alpha-cristobalite SiO$_{2}$ (101) surface carrying 4.9 × 10¹⁴ single silanols/cm², band of the O-H stretch of weakly hydrogen-bonded OH bonded to Si (4 modes per cell) at the reacting site before the step O-MoOCl3* + H → O-MoOCl2* + HCl (earlier: MoOCl4 binds at O-H and loses Cl as HCl), simulation cell of 1.6 nm² by rev-vdW-DF2 (remark: such values missed their lab check in r2SCAN+rVV10) → mean harmonic wavenumber weighted by IR intensity 3620 cm^-1